WNbO4 [P-421m] | LAK (remark: doubtful: it includes the strain energy of another functional's geometry) | formation energy -2.48 eV per atom
tetragonal ordered Sc₀.₅In₀.₅N [P4/mmm], +3.38% shear deformation between [100] and [001] | WC | energy relative to the unstrained cell 5.512 meV/atom | shear stress 4.362 GPa
orthorhombic As4 Cs4 Ga1 V1 [I222] | PBEsol | longest distance from As to its first shell of neighbours 2.497 Å
GeSb2Te4 [I-4m2] | r2SCAN+rVV10 (remark: doubtful: it includes the strain energy of another functional's geometry) | formation energy 0.01 eV per atom; vs experimental value: GeSb2Te4 (phase not stated): formation enthalpy -92 kJ/mol, or -0.136 eV/atom
PbHfN2 [P3m1] | PBE+D3(BJ) (remark: doubtful) | static dielectric constant 11.7
cubic Hg1 Mo1 Ta2 [Fm-3m] | PBE | lowest optical phonon at the zone centre (negative if imaginary) 111.2 cm⁻¹
Ni4TiSnO8 [F-43m] | HSE06 (remark: not the ground state) | largest spin moment on one atom 1.692 μB
rhombohedral Co3 Rh1 Si4 [R3], ε_biax = +0.8% in the (0001) plane | PBE | strain normal to the (0001) plane -0.614 %
Ta3C2Si [P63/mmc], -1% biaxial strain in the (0001) plane | r2SCAN | calculated band gap 0.00 eV
tetragonal As1 Ba1 Cd1 F1 [P4/nmm], uniaxial strain ε = +3% along [001] | rev-vdW-DF2 | hole mass (harmonic mean over directions) 0.346 m_e | energy relative to the unstrained cell 2.703 meV/atom | uniaxial stress, positive in tension 1.224 GPa
monoclinic ordered ZnGa₀.₅Al₁.₅O₄ [Cm], ε_biax = +1.6% in the (100) plane | PBEsol | electron effective mass 0.29 electron masses
orthorhombic Hf3 O8 W1 [Cmmm] | PET-OMat-S (machine-learned potential) (remark: without LO-TO splitting) | highest zone-center phonon 773 cm⁻¹
Cl2 In1 Te2 Y1, 2D form | PBE | lattice constant a 7.915 Å | lattice constant b 8.083 Å | mean distance to the nearest neighbour 2.683 Å | height between the outermost atoms 3.537 Å
monoclinic Ge1 Ni1 Ru1 Si1 [P2₁], uniaxial strain ε = -0.5% along [010] | PBEsol | longest distance from Si to its first shell of neighbours 2.982 Å | mean transverse strain 0.183 %
CoCuAl2 [P2/m] | r2SCAN | density of states within about 0.2 eV of the Fermi level 0.516 states/eV per atom | mean Fermi velocity 4.515 10⁵ m/s
hexagonal N2 Si1 Zn1 [P-6m2] | r2SCAN+D3(BJ) | lattice constant a 3.121 Å | lattice constant c 5.402 Å | density 4.426 g/cm³ | mean distance to the nearest neighbour 1.802 Å | shortest distance from N to its first shell of neighbours 1.802 Å | longest distance from N to its first shell of neighbours 1.802 Å
hexagonal Hf1 Se1 Te1 [P6₃mc] | r2SCAN (remark: doubtful: it includes the strain energy of another functional's geometry) | formation energy -1.10 eV per atom
zinc-blende GaP | GW (G0W0 from PBE) | calculated smallest direct gap 2.753 eV; vs experimental value: smallest direct gap 2.74 eV (gap at the Γ point)
tetragonal Co4 Ni1 Si10 [I4/m] | GFN1-xTB (tight binding) (remark: without LO-TO splitting) | highest zone-center phonon 385 cm⁻¹
BN [P-6m2], +2% biaxial strain in the (0001) plane | LDA | energy relative to the unstrained cell 23.24 meV/atom | mean in-plane stress, positive in tension 21.05 GPa
Sr3Hf2ZrO9 [P4/mmm] | PBEsol (remark: doubtful) | hole mass (harmonic mean over directions) 1.222 m_e
tetragonal Al5 Cu3 Ni2 [P4/mmm] | SevenNet-l3i5 (machine-learned potential) (remark: doubtful: it relaxed to a cell whose proportions differ from the given one's by over 8%; without LO-TO splitting) | highest zone-center phonon 310 cm⁻¹
SnGeTe2 [Cm], -1.5% biaxial strain in the (100) plane | PBEsol | volume 27.9 Å³ per atom
RuFe3N [C2] | HSE06 | calculated band gap 0.00 eV